Computed values

Mo2NbTa3W6 in Immm by GGA-PBEsol => density of states within about 0.4 eV of the Fermi level 0.477 states/eV per atom, shear modulus (Hill average) 120.9 GPa, Young's modulus (Hill average) 316.6 GPa, highest zone-centre vibration of the computed cell 260.1 cm⁻¹, energy of mixing from TaW2Mo and TaW2Nb in the Immm structure -6.403 meV/atom, Poisson's ratio (Hill average) 0.309
SbTeZn2 in Amm2, on the lattice of Cu2SbTe by rev-vdW-DF2 => density of states within about 0.2 eV of the Fermi level 0.409 states/eV per atom, mean Fermi velocity 7.020 10⁵ m/s
ZrAu2Al in Fm-3m by PBEsol+SOC => calculated band gap 0.00 eV
Ba2V3O9 in P21, +1% biaxial strain in the (001) plane, other dimensions held by BEEF-vdW => magnetic moment 0.07 μB/atom
Ir2LaP2Sr in P-3m1 by GGA-PBEsol (remark: without LO-TO splitting) => highest zone-center phonon 342 cm-1
CoFe2Ge in P4/mmm by HSE => calculated band gap 0.00 eV
Pt4Se3S5 in P3m1 by rVV10 => lowest optical phonon at the zone centre (negative if imaginary) 101.1 cm⁻¹
Al4AsPSb2 in P-4m2 by r²SCAN => lattice constant a 4.151 Å, lattice constant c 11.77 Å, density 3.745 g/cm³, mean distance to the nearest neighbour 2.507 Å
NbWSSe3 in P3m1, -0.8% biaxial strain in the (0001) plane by BEEF-vdW => volume 22.0 Å³/atom
Cu2SiTe3 in Imm2 by GGA-PBEsol => formation energy -0.04 eV/atom
BrCa2H3 in P-3m1 by r²SCAN+D3(BJ) => mean electronic relative permittivity 4.426, long-wavelength refractive index (mean over directions) 2.104, birefringence (extraordinary less ordinary index) -0.127
Al2BNP2 in Cm by GGA-PBEsol => lowest optical phonon at the zone centre (negative if imaginary) 158.5 cm⁻¹
C6Ti3VZr2 in P4/mmm by optB86b-vdW => density of states within about 0.4 eV of the Fermi level 0.301 states/eV per atom
Al4BGaN6 in Cm by GGA-PBEsol => mean electronic relative permittivity 5.011, long-wavelength refractive index (mean over directions) 2.239
AgAuLu2S6Sr2 in Amm2 by LDA (remark: doubtful: it includes the strain energy of another functional's geometry) => energy of mixing from SrLuAuS3 and SrLuAgS3 in the Cmcm structure -0.228 meV/atom
Cu2SnZr in P63/mmc by MACE-MPA-0 (machine-learned potential) => volume 17.0 Å³/atom